According to PBEsol+D3, AgAlSeS in I212121 ((1,1) superlattice) (remark: doubtful: it includes the strain energy of another functional's geometry) has a formation energy per atom of -0.69 eV per atom.
According to optB86b-vdW, a sheet of MoTe2 (remark: doubtful: it includes the strain energy of another functional's geometry) has a formation energy per atom of -0.16 eV per atom.
At the rev-vdW-DF2 level, a sheet of PbBi2Te4 (two layers, parallel, Te over Te) shows an ionization potential (IP) of 5.43 eV.
At the PET-OMat-S (machine-learned potential) level, NiPdGeSi in Pm ((2,2) superlattice) shows a volume of 14.4 Å3/atom.
At the GGA-PBE level, RhPt in P4/nmm (2 + 2 superlattice) shows a density ρ of 16.69 g/cm3, a mean nearest-neighbour (NN) spacing of 2.708 Å, a cell parameter a of 2.750 Å, a length of lattice vector c of 7.846 Å, a mean bond length at the Pt site for 12-fold coordination of 2.789 Å and a mean bond length at the Rh site for 12-fold coordination of 2.728 Å.
At the HSEsol level, ordered LiBr0.5Cl0.5 in P-3m1 ((3,3) superlattice) shows a calculated band gap of 6.05 eV.
According to GGA-PBEsol, lanthanum yttriate (LaYO3) in P3m1 ((3,3) superlattice) has a density ρ of 6.273 g/cm3, a mean nearest-neighbour (NN) spacing of 2.331 Å, a cell parameter a of 3.780 Å, a length of lattice vector c of 17.70 Å, a mean bond length at the La site for 7-fold coordination of 2.480 Å and a mean bond length at the Y site for 7-fold coordination of 2.392 Å.
According to r²SCAN, AgIn in C2/m has a formation energy per atom of 0.01 eV per atom.
According to HSEsol, a nanosheet of SnBiSbTe4 (bilayer, 180° twist, Te on top of Te) has a calculated minimum direct energy gap of 0.957 eV.
At the HSE06@PBE level, Cd2Mg2SeTe3 in Pmm2 shows a calculated band gap of 1.90 eV.
According to HSE06@PBE, a nanosheet of InGaSSe (2L, θ = 180°, S atop Ga) (remark: doubtful) has an EA of 3.75 eV.
According to GGA-PBEsol, ordered Sn0.25Ge0.75Se in Pm has a mean bond length at the Se site for 6-fold coordination of 2.862 Å.
According to GGA-PBE, SnPbSSe in P3m1 ((1,1) superlattice) has a volume of 29.1 Å3/atom.
According to WC, Li2SrTaNbO7 in P4/mmm ((2,2) superlattice) has a calculated band gap of 1.50 eV.
At the HSE06@PBE level, a nanosheet of molybdenum(IV) selenide (MoSe2) (bilayer, 180° twist, Se on top of Se) shows an ionization potential (IP) of 5.46 eV.
At the LDA level, a nanosheet of Hf2N2IBr shows a calculated minimum direct energy gap of 2.204 eV.
At the GGA-PBEsol level, Zr2NiPtGe2 in P-4m2 ((3,3) superlattice) shows a volume of 17.9 Å3/atom.
According to PET-OMat-S (machine-learned potential), CoPtCu in Imm2 has a volume of 13.0 Å3/atom.
According to GGA-PBE, NbMoAs2 in P21/m has a mean bond length at the Nb site for 6-fold coordination of 2.675 Å.
According to r2SCAN+D3(BJ), a nanosheet of indium(II) selenide (InSe) (bilayer, 180° twist, Se above a hollow site) has an ionization potential (IP) of 5.88 eV.
At the r²SCAN level, AlInB2Sb4 in P-4m2 ((2,2) superlattice) shows a density ρ of 5.445 g/cm3, a mean nearest-neighbour (NN) spacing of 2.458 Å, a cell parameter a of 4.051 Å, a length of lattice vector c of 24.17 Å, a mean bond length at the In site for 4-fold coordination of 2.757 Å and a mean bond length at the Al site for 4-fold coordination of 2.623 Å.
According to GGA-PBEsol, ZrSnSe2S2 in Cmmm (1 + 1 superlattice) has a volume of 24.6 Å3/atom.
According to GGA-PBE, Sb3AlAs2P2 in Pm ((2,2) superlattice) has a formation energy per atom of 0.01 eV per atom.
According to GFN1-xTB (tight binding), ordered GaSb0.25As0.75 in P3m1 has a volume of 25.3 Å3/atom.